Computed values

K5BaSrSb3 (I-4m2) was studied in PET-MAD-S 1.6 (machine-learned potential), where its formation energy from the elements equals -0.80 eV atom⁻¹.

Within DFT-PBEsol, orthorhombic FeKCl3(001) (No. 62) (21.3 Å film) is found to have a mean distance to the closest neighbouring atom of 2.539 Å, a slab thickness d between the centres of the outermost atoms of 19.99 Å and a shortest nearest-neighbor distance of 2.315 Å.

The point defect Bi(Pb) in orthorhombic TaPb2ScO6 (No. 25) (1 in 8) was studied in DFT-PBE (remark: doubtful: it includes the strain energy of another functional's geometry), where its energy of substitution equals 1.88 eV.

Within PBE+D3, the (11-20) surface of Ga3AlAs2Sb2 (P3m1) (4.2 Å film) (remark: doubtful: it includes the strain energy of another functional's geometry) is found to have a surface energy of 0.56 J/m^2.